formula & symmetry & case & functional & remark & result \\
\hline
single Mo adatom on Ru(0001) with Ta in a quarter of its top layer & - & - & DFT (PBEsol) & not checked against measurements; the added element's arrangement is assumed & surface migration energy by the hopping mechanism, easiest direction 1.479 eV \\
single C_Si defect in the first atomic layer of Co/Si-terminated CoSi$_2$(110) & - & C displaced from the lattice site after relaxation & BEEF-vdW on rescaled rev-vdW-DF2 geometries & the same calculation in rev-vdW-DF2 missed its lab check on pure metals & substitutional defect formation energy (μ_C from gaseous CH$_4$ minus 2 H$_2$, μ_Si from bulk solid Si) 3.43 eV; E$_{seg}$ (vs. equivalent site 3.8 Å deep, negative when this site is preferred) -0.39 eV \\
Si(111) terminated with one Cl per outermost Si atom & - & etch step (*Si)2SiCl2 + F2(g) → (*Si)SiCl2F + *SiF (F2 breaking the Si-Si back bond; once the site has reacted with 1 Cl2), 1.15 nm² surface cell & RPBE//r²SCAN+rVV10 & r2SCAN+rVV10 missed its lab check on barriers; a lower path may exist; a structure isn't fully relaxed; an adsorbed atom starts beneath the surface; includes the strain of a crowded layer; other bonds change too & reverse barrier 7.50 eV \\
amorphous InGaZnO$_4$ & - & Ga atom (neighbours O at 1.82, 1.88 and 1.90 Å; nearest metal Zn at 2.80 Å; 3.0 Å from the defect) with the most spin in its sphere at an O vacancy holding one H (charge 0; as H on metal; the missing O was bonded to 2 Ga and 1 Zn; nearest metals Ga at 1.9 Å, Zn at 2.5 Å, Ga at 2.9 Å, Ga at 3.0 Å and In at 3.6 Å) & HSE06 on r²SCAN geometries & not checked against measurements; a learned potential made the glass; this method's Ga and In couplings were 30 to 70% too small in two measured radicals; the isotropic part lacks core polarization; this form is never the stable one in HSE06 & isotropic hyperfine coupling a$_{iso}$ of gallium-69 2205 MHz; ⁶⁹Ga hyperfine tensor eigenvalue closest to zero 2125 MHz; ⁶⁹Ga hyperfine tensor eigenvalue of second-largest magnitude 2128 MHz; ⁶⁹Ga HFC tensor principal value of greatest magnitude 2363 MHz \\
pristine molybdenum (110) substrate & - & surface Mo atom (bonded to 10 Mo, and to N of the adsorbate; level with the adsorbate-free surface's top heavy atom) beside intact adsorbed trisilylamine, coverage 0.89 × 10¹⁴ cm⁻² & PBEsol ΔSCF on r²SCAN+rVV10 geometries & its lab check passed, but had no case like this; partly dissociated, with a bond stretched by over 18%; at best metastable, as a reacted form is lower & Fermi-referenced Mo 3d5/2 XPS binding energy calibrated to a single measured peak 227.82 eV; Mo 3d5/2 BE shift from the substrate signal -0.08 eV \\
α-Al$_2$O$_3$ & R-3c & magnesium substitutional on aluminum complexed with an aluminum-site vacancy, charge -1, spin 1/2, about C1 symmetry, nucleus: Al with 6 O at 1.82 to 1.99 Å, 1.92 Å from the atom with the most spin & DD-PBE0 on HSE06 geometries & the ground state is unsure; the isotropic part lacks core polarization & a$_{iso}$(²⁷Al) -24.3 MHz; ²⁷Al dipolar hyperfine coupling b (A$_∥$ = a$_{iso}$ + 2b) 1.24 MHz \\
AlN & - & boron substitutional on aluminum complexed with an aluminum-site vacancy, charge -2, spin 1/2, about C1 symmetry, nucleus: N with 4 Al at 1.88 to 1.90 Å, 2.91 Å from the atom with the most spin & DD-PBE0 on HSE06 geometries & - & ¹⁴N isotropic hyperfine coupling constant 2.60 MHz; b(¹⁴N) in A∥ = a + 2b 1.40 MHz; ¹⁴N quadrupole coupling constant e²qQ/h -0.07 MHz; atomic spin population (Voronoi partitioning) 0.022 electrons \\
CsCl-type AgSc & - & orientation-averaged, single crystal, diffuse surface scattering (p = 0) & r²SCAN + SOC + a Boltzmann size-effect model & not checked against measurements; its bulk resistivity comes from a calculation that missed its lab check & film resistivity ρ at t = 5 nm, T = 295 K 30.4 μΩ·cm; film resistivity ρ at t = 10 nm, T = 295 K 25.0 μΩ·cm; film resistivity ρ at t = 20 nm, T = 295 K 22.4 μΩ·cm; film resistivity ρ at t = 50 nm, T = 295 K 21.0 μΩ·cm \\
single Ru adatom at a close-packed step of fcc Co(100) & - & - & r²SCAN+rVV10 & this method missed its lab check on barriers; the adatom is metastable, as it's lower once it enters or rearranges the surface & hop barrier on the terrace at the top of the step 0.770 eV; energy barrier for hops parallel to the step, at its lower edge 0.311 eV; step-down diffusion barrier via the hopping mechanism, relative to the upper-edge site 1.225 eV; ΔE$_{ES}$ for the hopping mechanism, E$_{TS}$(descent) − E$_{TS}$(terrace) 0.447 eV; E$_{ex}$ for descent of the step (from the upper edge) 0.661 eV; ESB for descent by exchange (descent transition state relative to terrace transition state) -0.117 eV \\
ZrLiSe$_2$ & P-3m1 & after r2SCAN structural relaxation & r2SCAN meta-GGA & the lattice has imaginary phonons at 295 K in one or more functionals & Sharvin conductance per unit area through the (0001) plane 0.187 ×10¹⁵ S/m²; Sharvin conductance per unit area through the (10-10) plane 0.523 ×10¹⁵ S/m²; Sharvin conductance per unit area through the (11-20) plane 0.521 ×10¹⁵ S/m²; Sharvin conductance per unit area through the (10-11) plane 0.469 ×10¹⁵ S/m² \\
clean (110) surface of tungsten & - & Mo(CO)6 adsorbed on a full inhibitor layer of 2,2,6,6-tetramethyl-3,5-heptanedione (enol) (bound by Hthd → C11H19O2* + ½ H2; 1.3 per nm²), 1.48 nm² supercell & rev-vdW-DF2//r²SCAN+rVV10 & not checked against measurements; it binds more strongly between the inhibitors; its electronic state is in doubt & adsorption energy of the intact molecule, negative when bound -0.42 eV \\
InPd$_2$ & Pnma & after r2SCAN structural relaxation, unit cell with b < a < c & LAK & - & Sharvin conductance per unit area through the (111) plane 0.605 ×10¹⁵ S/m² \\